{"formula": "NiFe3Cr4", "sg": "P-4m2", "xc": "DFT-PBEsol", "calculated density [g cm⁻³]": 8.504, "⟨dNN⟩ [Å]": 2.457, "lattice constant a [Å]": 3.493, "c lattice constant [Å]": 6.951, "average Cr-site bond length (12 nearest neighbors) [Å]": 2.466}
{"formula": "Be4Mg3STe6", "sg": "R3m", "xc": "DFT-r2SCAN", "calculated density [g cm⁻³]": 4.190, "⟨dNN⟩ [Å]": 2.447, "lattice constant a [Å]": 4.145, "c lattice constant [Å]": 72.44, "average Be-site bond length (4 nearest neighbors) [Å]": 2.479}
{"formula": "V3SeS", "sg": "Cmcm", "xc": "r2SCAN+D3(BJ)", "calculated density [g cm⁻³]": 5.684, "⟨dNN⟩ [Å]": 2.418, "lattice constant a [Å]": 4.387, "b lattice parameter [Å]": 15.98, "c lattice constant [Å]": 4.398, "d_avg (V site to first-shell neighbours) [Å]": 2.563}
{"formula": "Sc6GeC", "sg": "P2/m", "xc": "DFT-r2SCAN", "calculated density [g cm⁻³]": 3.283, "⟨dNN⟩ [Å]": 2.577, "lattice constant a [Å]": 6.578, "b lattice parameter [Å]": 3.279, "c lattice constant [Å]": 8.392, "lattice angle β of the conventional cell [°]": 98.06}
{"formula": "SbTe3", "sg": "Cmcm", "xc": "r2SCAN+rVV10", "calculated density [g cm⁻³]": 6.570, "⟨dNN⟩ [Å]": 3.093, "lattice constant a [Å]": 3.970, "b lattice parameter [Å]": 15.58, "c lattice constant [Å]": 8.246, "average Sb-site bond length (8 nearest neighbors) [Å]": 3.214}
{"formula": "ZnSnO3", "sg": "I4/mcm", "xc": "DFT-HSE06", "calculated density [g cm⁻³]": 6.580, "⟨dNN⟩ [Å]": 2.056, "lattice constant a [Å]": 5.526, "c lattice constant [Å]": 7.672, "average Zn-site bond length (8 nearest neighbors) [Å]": 2.524}
{"formula": "SnW2Hf", "sg": "P2_1/m", "xc": "DFT-PBEsol", "calculated density [g cm⁻³]": 15.06, "⟨dNN⟩ [Å]": 2.758, "lattice constant a [Å]": 4.527, "b lattice parameter [Å]": 3.333, "c lattice constant [Å]": 9.971, "lattice angle β of the conventional cell [°]": 103.0}
{"formula": "PbLi2GeS3Se", "sg": "Cm", "xc": "DFT-HSE06", "calculated density [g cm⁻³]": 4.486, "⟨dNN⟩ [Å]": 2.370, "lattice constant a [Å]": 8.017, "b lattice parameter [Å]": 9.228, "c lattice constant [Å]": 6.128, "lattice angle β of the conventional cell [°]": 130.0}
{"formula": "InAu5", "sg": "P2/m", "xc": "DFT-r2SCAN", "calculated density [g cm⁻³]": 16.82, "⟨dNN⟩ [Å]": 2.893, "lattice constant a [Å]": 4.166, "b lattice parameter [Å]": 4.204, "c lattice constant [Å]": 6.507, "lattice angle β of the conventional cell [°]": 107.7}
{"formula": "Li2CaMgF6", "sg": "R3", "xc": "DFT-PBEsol", "calculated density [g cm⁻³]": 2.882, "⟨dNN⟩ [Å]": 1.959, "lattice constant a [Å]": 5.207, "c lattice constant [Å]": 14.15, "average F-site bond length (4 nearest neighbors) [Å]": 2.100}
{"formula": "Sn4PbSi3", "sg": "Amm2", "xc": "DFT-r2SCAN", "calculated density [g cm⁻³]": 5.379, "⟨dNN⟩ [Å]": 2.593, "lattice constant a [Å]": 4.367, "b lattice parameter [Å]": 8.664, "c lattice constant [Å]": 12.50, "average Pb-site bond length (4 nearest neighbors) [Å]": 2.794}
{"formula": "Ge4Sn2S3Se3", "sg": "Cm", "xc": "DFT-PBEsol", "calculated density [g cm⁻³]": 5.345, "⟨dNN⟩ [Å]": 2.613, "lattice constant a [Å]": 20.19, "b lattice parameter [Å]": 3.958, "c lattice constant [Å]": 7.126, "lattice angle β of the conventional cell [°]": 110.0}
{"formula": "Sn3Nb2SSe9", "sg": "P3m1", "xc": "r2SCAN+rVV10", "calculated density [g cm⁻³]": 5.852, "⟨dNN⟩ [Å]": 2.651, "lattice constant a [Å]": 3.690, "c lattice constant [Å]": 30.91, "average Nb-site bond length (6 nearest neighbors) [Å]": 2.641}
{"formula": "AuAlB4", "sg": "P6/mmm", "xc": "DFT-r2SCAN", "calculated density [g cm⁻³]": 7.745, "⟨dNN⟩ [Å]": 2.006, "lattice constant a [Å]": 3.030, "c lattice constant [Å]": 7.203, "average Al-site bond length (12 nearest neighbors) [Å]": 2.316}
{"formula": "CoRuWSi3", "sg": "Pmm2", "xc": "DFT-r2SCAN", "calculated density [g cm⁻³]": 8.116, "⟨dNN⟩ [Å]": 2.384, "lattice constant a [Å]": 3.874, "b lattice parameter [Å]": 3.948, "c lattice constant [Å]": 5.727, "average W-site bond length (10 nearest neighbors) [Å]": 2.646}
{"formula": "Rh4CoEuP2", "sg": "Immm", "xc": "DFT-PBEsol", "calculated density [g cm⁻³]": 9.791, "⟨dNN⟩ [Å]": 2.339, "lattice constant a [Å]": 3.773, "b lattice parameter [Å]": 6.730, "c lattice constant [Å]": 9.144, "average Eu-site bond length (24 nearest neighbors) [Å]": 3.381}
{"formula": "Sr2SnPtO6", "sg": "Fm-3m", "xc": "DFT-r2SCAN", "calculated density [g cm⁻³]": 7.481, "⟨dNN⟩ [Å]": 2.171, "lattice constant a [Å]": 8.038, "average Sn-site bond length (6 nearest neighbors) [Å]": 2.018}
{"formula": "PtKF3", "sg": "Pm-3m", "xc": "DFT-r2SCAN", "calculated density [g cm⁻³]": 5.999, "⟨dNN⟩ [Å]": 2.339, "lattice constant a [Å]": 4.320, "average Pt-site bond length (6 nearest neighbors) [Å]": 2.160}
{"formula": "Zn2Ni4Zr3", "sg": "C2/m", "xc": "DFT-r2SCAN", "calculated density [g cm⁻³]": 7.767, "⟨dNN⟩ [Å]": 2.492, "lattice constant a [Å]": 7.998, "b lattice parameter [Å]": 4.416, "c lattice constant [Å]": 7.933, "lattice angle β of the conventional cell [°]": 102.7}
{"formula": "PbZr", "sg": "I4_1/amd", "xc": "DFT-PBEsol", "calculated density [g cm⁻³]": 10.71, "⟨dNN⟩ [Å]": 3.045, "lattice constant a [Å]": 4.307, "c lattice constant [Å]": 9.975, "average Zr-site bond length (12 nearest neighbors) [Å]": 3.212}
{"formula": "C8H18N2Te4", "sg": "C2/m", "case": "P = 0.5 GPa", "xc": "r2SCAN+D3(BJ)", "calculated density [g cm⁻³]": 2.745, "⟨dNN⟩ [Å]": 1.228, "shortest center-to-vertex distance in the C coordination polyhedron [Å]": 1.088, "maximum distance from C to its first-shell neighbors [Å]": 1.494, "ΔV/V0 [%]": -10.70}
{"formula": "FePdAl2", "sg": "P4/mmm", "xc": "DFT-PBEsol", "calculated density [g cm⁻³]": 7.106, "⟨dNN⟩ [Å]": 2.500, "lattice constant a [Å]": 2.931, "c lattice constant [Å]": 5.880, "average Pd-site bond length (14 nearest neighbors) [Å]": 2.762}
{"formula": "Li5PS4Cl2", "sg": "Amm2", "xc": "DFT-PBEsol", "calculated density [g cm⁻³]": 2.030, "⟨dNN⟩ [Å]": 2.218, "lattice constant a [Å]": 7.132, "b lattice parameter [Å]": 10.27, "c lattice constant [Å]": 5.916}
{"formula": "B5P2BiSb2", "sg": "R3m", "xc": "DFT-r2SCAN", "calculated density [g cm⁻³]": 5.907, "⟨dNN⟩ [Å]": 2.104, "lattice constant a [Å]": 3.561, "c lattice constant [Å]": 43.67, "average Bi-site bond length (4 nearest neighbors) [Å]": 2.279}